First-principles data

At the PBE+U level, cesium lithium cobalt oxide (Cs2Li3CoO4) (#72) shows a calculated gap between occupied and unoccupied bands at the sampled k-points (may overestimate the band gap, reported as 0 below 0.1 eV) of 1.56 eV. According to GGA-PBE, neodymium iron silicide (NdFe10Si2) (#71) (remark: 4f levels left out) has a calculated gap between occupied and unoccupied bands at the sampled k-points (may overestimate the band gap, reported as 0 below 0.1 eV) of 0.00 eV.